Formula & Space group & System & Theory & Remark & Result \\
\hline
thermal ALD of PtSi on Si-terminated PtSi(011) (axes b < a < c) from Pt(CH3)2(CO)2, then SiH3Cl & - & doses: 10 Pa for 2 s then 100 Pa for 10 s, with 5 s purges & a mean-field microkinetic model on RPBE//rev-vdW-DF2 (worse than guessing on published processes) & this model missed its lab check; growth from the precursor alone may be false; the model has no sink for the precursor's carbon, so any that stays limits growth; some by-products' volatility is assumed; saturation is unsure, as dense layers rebuild the surface; unlimited, CVD-like growth from an endless supply of gas, off the film's composition, with solid C favoured; not yet steady & net areal density of Pt atoms added per cycle at 400 °C 0.72 atoms/nm²; net areal density of Si atoms added per cycle at 400 °C 0.00 atoms/nm² \\
InGaZnO$_4$ quenched into the amorphous state at 270 K ps⁻¹ & - & O atom (bonded to 1 In, 2 Ga and 1 Zn; 2.88 Å from the defect) at interstitial H (charge -1; as a hydroxyl; nearest metals Ga at 2.2 Å, Ga at 2.3 Å, Ga at 2.6 Å, Zn at 2.7 Å and Ga at 2.8 Å) & r2SCAN meta-GGA & not checked against measurements; a learned potential made the glass; metals trap two of the electrons, and in HSE06 such forms are almost never as stable as charge +1; includes a lasting rearrangement of the glass; without the cell's charged background, about 0.2 eV higher per unit of positive charge; with the core hole its sign may differ & initial-state contribution to the O 1s binding energy shift from the average over O atoms in the defect-free film 0.33 eV; defect-induced initial-state shift in the O 1s binding energy of the same atom 0.19 eV \\
Cu (111), bare & - & reaction Hf(NMe2)4 → C8H23HfN4* + H* (by C-H scission; Hf(NMe2)4 = tetrakis(dimethylamido)hafnium) at a full inhibitor layer of iodoethane (bound by EtI → C2H5* + I*; 2.7 per nm²), 1.48 nm² surface unit cell, gas-phase pressure of 10 Pa & transition-state theory on r2SCAN+rVV10 & not checked against measurements; a product has no bond to the surface, and might desorb; assumes that the H is carried off; the inhibitors move aside, over an unknown barrier; with estimated vibrations & log₁₀ of the net reaction rate per surface site (s⁻¹) at 150 °C, side reactions ignored -7.8; log₁₀ of the net reaction rate per surface site (s⁻¹) at 250 °C, side reactions ignored -7.4; log₁₀ of the net reaction rate per surface site (s⁻¹) at 350 °C, side reactions ignored -7.0 \\
gas-phase dissociative electron attachment e⁻ + HNsBu2 → CH3CHNHCH(CH3)CH2CH3⁻ + C2H5 & - & parent molecule: di-sec-butylamine & ωB97M-V//ωB97X-D3(BJ) & not checked against measurements & thermochemical onset at 0 K 3.67 eV \\
sapphire (alumina) & - & N–C defect pair (N$_\text{O}$–C$_\text{Al}$), charge -2, C1 symmetry, atom: the defect's N, with 1 C and 3 Al as neighbours & r2SCAN meta-GGA & - & ω$_E$ (stiffest axis, all other atoms clamped) 1291 1/cm; ν̃_E (intermediate-stiffness axis, all other atoms fixed) 556 1/cm; single-atom vibrational frequency in the softest direction with all other atoms frozen 412 1/cm \\
[1$\bar{1}$0]-axis Σ11 (332) symmetric tilt CSL boundary with carbon solute atoms in body-centred cubic molybdenum & - & interstitial segregant, 1.07 atoms/nm² of boundary & r2SCAN meta-GGA & - & minimum C-Mo distance 2.07 Å; Bader charge on the carbon solute -1.53 e; segregation-induced normal expansion of the grain boundary, relative to the undecorated boundary 0.04 Å \\
amorphous Al2O3 on amorphous InGaZnO4 & - & In atom (bonded to 6 O at 2.10 to 2.37 Å; 2.9 Å from the defect's centre; 0.6 Å into the amorphous Al2O3 from the interface) at an O vacancy with added N (charge +2; spin moment 1 μB; 2.5 Å into the amorphous Al2O3 from the interface) in a stack & r2SCAN ΔSCF on HSE06 geometries & atoms' shifts narrowly missed their lab check; one small model of the interface; the mean of any spin-split line; includes a wider rearrangement of the stack; atoms move off their sites; the band offset between the layers probably has the wrong sign & In 3d binding energy shift relative to the average inside the defect-free amorphous InGaZnO$_4$ 0.87 eV \\
rhombohedral Sb2Te3 & R-3m & Cr on Sb's site, in the growth that favours it most, with chemical potentials relative to the elements of -0.82 eV for Cr and 0 eV for Sb & r2SCAN+rVV10 with HSE06 band edges & an unsure finite-size correction; not checked against measurements & ΔE$_f$(q = 0) with the Fermi energy at the VBM 0.29 eV; formation energy (E$_F$ = E$_g$/2) 0.29 eV \\